Simulation summary

Ga2BP3 [P3m1] by PET-OMat-S (machine-learned potential) -> elastic tensor component C44 54.40 GPa, Poisson's ratio ν_H in the Hill approximation 0.239, empirically estimated Vickers hardness 8.988 GPa, isotropic aggregate V_P 6.746 km s⁻¹, aggregate shear-wave velocity V_S 3.952 km s⁻¹, Debye temperature from elastic constants 501.0 K
Cd2HgZn3Se6 [P3m1] by Stillinger-Weber (force field) -> elastic tensor component C44 21.62 GPa, Poisson's ratio ν_H in the Hill approximation 0.302, isotropic aggregate V_P 3.993 km s⁻¹, aggregate shear-wave velocity V_S 2.125 km s⁻¹, Debye temperature from elastic constants 241.3 K
ScLu3Zr2 [P-62m] by SevenNet-l3i5 (machine-learned potential) -> elastic tensor component C44 19.89 GPa, Poisson's ratio ν_H in the Hill approximation 0.369, isotropic aggregate V_P 3.345 km s⁻¹, aggregate shear-wave velocity V_S 1.525 km s⁻¹, Debye temperature from elastic constants 172.8 K
ScZn2 [P-3m1] by PET-OMAD-S (machine-learned potential) -> elastic tensor component C44 30.52 GPa, Poisson's ratio ν_H in the Hill approximation 0.316, isotropic aggregate V_P 4.628 km s⁻¹, aggregate shear-wave velocity V_S 2.401 km s⁻¹, Debye temperature from elastic constants 315.3 K
Sn4SSe2Te [R3m] by PET-OMAD-S (machine-learned potential) -> elastic tensor component C44 44.55 GPa, Poisson's ratio ν_H in the Hill approximation 0.301, isotropic aggregate V_P 3.692 km s⁻¹, aggregate shear-wave velocity V_S 1.968 km s⁻¹, Debye temperature from elastic constants 219.1 K
Sr2SH2 [I4/mmm] by PET-MAD-S 1.6+D3(BJ) (machine-learned potential) -> elastic tensor component C44 20.00 GPa, Poisson's ratio ν_H in the Hill approximation 0.248, isotropic aggregate V_P 4.949 km s⁻¹, aggregate shear-wave velocity V_S 2.863 km s⁻¹, Debye temperature from elastic constants 357.8 K
Pt2PdCu3 [P4/mmm] by MACE-MPA-0 (machine-learned potential) -> elastic tensor component C44 96.45 GPa, Poisson's ratio ν_H in the Hill approximation 0.346, isotropic aggregate V_P 4.085 km s⁻¹, aggregate shear-wave velocity V_S 1.981 km s⁻¹, Debye temperature from elastic constants 276.1 K
Rb2NaRhH6 [P-3m1] by PBEsol -> elastic tensor component C44 4.14 GPa, highest Gamma-point phonon wavenumber of the calculated cell 1835 cm-1, Poisson's ratio ν_H in the Hill approximation 0.231, isotropic aggregate V_P 2.920 km s⁻¹, aggregate shear-wave velocity V_S 1.726 km s⁻¹, Debye temperature from elastic constants 219.0 K
Ru4CuAl5 [P4/mmm] by PET-OMat-S (machine-learned potential) -> elastic tensor component C44 104.8 GPa, Poisson's ratio ν_H in the Hill approximation 0.272, isotropic aggregate V_P 6.333 km s⁻¹, aggregate shear-wave velocity V_S 3.545 km s⁻¹, Debye temperature from elastic constants 493.1 K
Ga6AlP3Sb4 [R3m] by PET-OMAD-S (machine-learned potential) -> elastic tensor component C44 26.99 GPa, Poisson's ratio ν_H in the Hill approximation 0.282, empirically estimated Vickers hardness 4.533 GPa, isotropic aggregate V_P 4.489 km s⁻¹, aggregate shear-wave velocity V_S 2.474 km s⁻¹, Debye temperature from elastic constants 281.5 K
Ba2BO3Br [P-3m1] by HISS+SOC -> elastic tensor component C44 15.46 GPa, Poisson's ratio ν_H in the Hill approximation 0.299, isotropic aggregate V_P 4.087 km s⁻¹, aggregate shear-wave velocity V_S 2.187 km s⁻¹, Debye temperature from elastic constants 264.8 K
W5TaAl2 [P-4m2] by EAM (force field) -> elastic tensor component C44 87.79 GPa, Poisson's ratio ν_H in the Hill approximation 0.317, isotropic aggregate V_P 5.388 km s⁻¹, aggregate shear-wave velocity V_S 2.788 km s⁻¹, Debye temperature from elastic constants 361.1 K
In2Al2AsSb3 [P-4m2] by PET-OMAD-S (machine-learned potential) -> elastic tensor component C44 31.01 GPa, Poisson's ratio ν_H in the Hill approximation 0.294, empirically estimated Vickers hardness 3.502 GPa, isotropic aggregate V_P 3.986 km s⁻¹, aggregate shear-wave velocity V_S 2.151 km s⁻¹, Debye temperature from elastic constants 230.1 K
Pt5Zn3 [R-3m] by PET-MAD-S 1.6 (machine-learned potential) -> elastic tensor component C44 64.94 GPa, Poisson's ratio ν_H in the Hill approximation 0.342, isotropic aggregate V_P 4.091 km s⁻¹, aggregate shear-wave velocity V_S 2.005 km s⁻¹, Debye temperature from elastic constants 273.7 K
Y2RuTe [R-3m] by SevenNet-0 (machine-learned potential) -> elastic tensor component C44 25.76 GPa, Poisson's ratio ν_H in the Hill approximation 0.364, isotropic aggregate V_P 3.522 km s⁻¹, aggregate shear-wave velocity V_S 1.627 km s⁻¹, Debye temperature from elastic constants 182.9 K
Ta3NbW4 [P4/mmm] by PET-OMAD-S (machine-learned potential) -> elastic tensor component C44 60.19 GPa, Poisson's ratio ν_H in the Hill approximation 0.379, isotropic aggregate V_P 4.232 km s⁻¹, aggregate shear-wave velocity V_S 1.865 km s⁻¹, Debye temperature from elastic constants 246.1 K
Bi2S2Se [R-3m] by PET-MAD-S 1.6+D3(BJ) (machine-learned potential) -> elastic tensor component C44 18.05 GPa, Poisson's ratio ν_H in the Hill approximation 0.275
Na2CdI4 [I-42m] by PET-OMat-S (machine-learned potential) -> elastic tensor component C44 2.04 GPa, Poisson's ratio ν_H in the Hill approximation 0.365, isotropic aggregate V_P 1.386 km s⁻¹, aggregate shear-wave velocity V_S 0.638 km s⁻¹, Debye temperature from elastic constants 58.27 K
Zr2ZnSi [P4/mmm] by MACE-MPA-0 (machine-learned potential) -> elastic tensor component C44 58.90 GPa, Poisson's ratio ν_H in the Hill approximation 0.410, isotropic aggregate V_P 4.586 km s⁻¹, aggregate shear-wave velocity V_S 1.791 km s⁻¹, Debye temperature from elastic constants 230.8 K
VNiPt2 [P4/mmm] by PET-OMat-S (machine-learned potential) -> elastic tensor component C44 114.3 GPa, Poisson's ratio ν_H in the Hill approximation 0.304, isotropic aggregate V_P 4.893 km s⁻¹, aggregate shear-wave velocity V_S 2.598 km s⁻¹, Debye temperature from elastic constants 359.8 K
KBeAs [P-6m2] by MACE-MPA-0 (machine-learned potential) -> elastic tensor component C44 16.49 GPa, Poisson's ratio ν_H in the Hill approximation 0.230, isotropic aggregate V_P 5.233 km s⁻¹, aggregate shear-wave velocity V_S 3.100 km s⁻¹, Debye temperature from elastic constants 357.0 K
RbKLi2Te2 [P4mm] by PET-OMat-S+D3(BJ) (machine-learned potential) -> elastic tensor component C44 9.41 GPa, Poisson's ratio ν_H in the Hill approximation 0.251, isotropic aggregate V_P 3.249 km s⁻¹, aggregate shear-wave velocity V_S 1.873 km s⁻¹, Debye temperature from elastic constants 200.0 K
SrCd3C4N8 [R-3m] by PBEsol -> elastic tensor component C44 9.89 GPa, highest Gamma-point phonon wavenumber of the calculated cell 2056 cm-1, excess enthalpy over a mechanical mixture of R-3m CdCN2 and R-3m SrCN2 12.98 meV per atom, Poisson's ratio ν_H in the Hill approximation 0.386, isotropic aggregate V_P 5.130 km s⁻¹, aggregate shear-wave velocity V_S 2.207 km s⁻¹
Cs2RbBr3 [P-3m1] by MACE-MPA-0 (machine-learned potential) -> elastic tensor component C44 7.33 GPa, Poisson's ratio ν_H in the Hill approximation 0.299, isotropic aggregate V_P 2.283 km s⁻¹, aggregate shear-wave velocity V_S 1.223 km s⁻¹, Debye temperature from elastic constants 112.5 K
GdCuMnGe2 [I-4m2] by PET-OMat-S (machine-learned potential) -> elastic tensor component C44 58.50 GPa, Poisson's ratio ν_H in the Hill approximation 0.258, isotropic aggregate V_P 4.403 km s⁻¹, aggregate shear-wave velocity V_S 2.513 km s⁻¹, Debye temperature from elastic constants 319.9 K
Ba2CoZnN [P4/mmm] by SevenNet-l3i5 (machine-learned potential) -> elastic tensor component C44 15.40 GPa, Poisson's ratio ν_H in the Hill approximation 0.260, isotropic aggregate V_P 3.705 km s⁻¹, aggregate shear-wave velocity V_S 2.111 km s⁻¹, Debye temperature from elastic constants 239.1 K
Zr2Sn [P63/mmc] by PBEsol -> elastic tensor component C44 48.06 GPa, Drude plasma energy ħω_p averaged over directions 1.928 eV, ħω_p,c 2.533 eV, product of resistivity and electron mean free path, averaged over directions 50.08 10⁻¹⁶ Ω m², ρλ along the c-axis 30.75 10⁻¹⁶ Ω m², Poisson's ratio ν_H in the Hill approximation 0.285
MgHfCu4Zn2 [P4/mmm] by MACE-MPA-0 (machine-learned potential) -> elastic tensor component C44 57.76 GPa, Poisson's ratio ν_H in the Hill approximation 0.350, isotropic aggregate V_P 4.189 km s⁻¹, aggregate shear-wave velocity V_S 2.014 km s⁻¹, Debye temperature from elastic constants 276.7 K
Ni2AuSn [I4/mmm] by PET-OMat-S (machine-learned potential) -> elastic tensor component C44 69.12 GPa, Poisson's ratio ν_H in the Hill approximation 0.388
HfTa2Mo3C6 [P4/mmm] by PET-MAD-S 1.6 (machine-learned potential) -> elastic tensor component C44 80.52 GPa, Poisson's ratio ν_H in the Hill approximation 0.305, isotropic aggregate V_P 6.244 km s⁻¹, aggregate shear-wave velocity V_S 3.308 km s⁻¹, Debye temperature from elastic constants 496.9 K
Mg2Hg3Zn3Se8 [P3m1] by PBEsol -> elastic tensor component C44 13.97 GPa, Poisson's ratio ν_H in the Hill approximation 0.358, isotropic aggregate V_P 3.561 km s⁻¹, aggregate shear-wave velocity V_S 1.674 km s⁻¹, Debye temperature from elastic constants 190.1 K
CrAl5 [P6322] by PET-OMAD-S (machine-learned potential) -> elastic tensor component C44 87.18 GPa, Poisson's ratio ν_H in the Hill approximation 0.184, isotropic aggregate V_P 7.688 km s⁻¹, aggregate shear-wave velocity V_S 4.782 km s⁻¹, Debye temperature from elastic constants 645.1 K